Simulation summary

Within BLYP, PdNi (R-3m) (on the lattice of CoNi) is found to have a DOS within ~0.2 eV of EF of 1.312 states/eV per atom, a mean magnitude of the group velocity on the Fermi surface of 3.552 10⁵ m/s, a spin polarization near EF of -68.15 % and a maximum site-projected spin moment of 0.708 μ_B.

hexagonal La2O3 (+1.5% (0001) biaxial strain) was studied in HSE06@PBE, where its computed smallest valence-to-conduction band gap at the same k-point equals 5.831 eV. Experiment gives La2O3 (C-form, Ia-3) an optical gap of 5.6 eV (film, onset of strong absorption, UV absorption edge).

rock-salt ZrN (Fm-3m) was studied in LDA, where its DOS within ~0.2 eV of EF equals 0.332 states/eV per atom and its mean magnitude of the group velocity on the Fermi surface equals 10.22 10⁵ m/s.

Within r2SCAN, Y6InAlN8 (C2/m) (+0.75% uniaxial strain along [100]) is found to have an E(ε) − E(0) of 0.748 meV atom⁻¹ and a stress along the uniaxial loading direction (positive for tension) of 2.354 GPa.

Sn2W2Se5Te3 (P3m1) was studied in r2SCAN, where its computed VBM–CBM gap equals 0.00 eV.

ordered Si0.5Ge0.25Sn0.25 (P3m1) (-1% (0001) biaxial strain) was studied in GFN1-xTB (tight binding), where its E(ε) − E(0) equals 2.101 meV atom⁻¹ and its average of the two in-plane principal stresses (tension taken as positive) equals -1.335 GPa.

cubic LaAlO3 (Pm-3m) (+2% biaxial strain in the (001) plane, other dimensions held) was studied in PET-OMat-S (machine-learned potential), where its E(ε) − E(0) equals 11.64 meV atom⁻¹ and its average of the two in-plane principal stresses (tension taken as positive) equals 8.023 GPa.

LaFe4As12 (Im-3) (on the lattice of LaFe4P12) was studied in optB86b-vdW, where its computed VBM–CBM gap equals 0.00 eV.

Within revPBE, C15 Au2Na (at the lattice parameters of Au2Bi) is found to have a DOS within ~0.2 eV of EF of 0.282 states/eV per atom.

Within GW (G0W0@PBE), anatase-type ZrO2 (I41/amd) (-1% (001) biaxial strain) is found to have a computed VBM–CBM gap of 5.80 eV. As measured, unstrained ZrO2 (phase not stated) has a band gap of 5.8 eV (indirect).

Ge7C (P3m1) (+1.5% shear, axes [0001] and [1-100]) was studied in PBEsol, where its average nearest-neighbour interatomic distance equals 2.281 Å, its shortest C–neighbor distance in the first coordination shell equals 1.991 Å and its distance from C to its farthest first-shell neighbor equals 2.016 Å.

In2AlP3 (P3m1) was studied in PBE+D3, where its atomic volume equals 24.4 Å3/atom.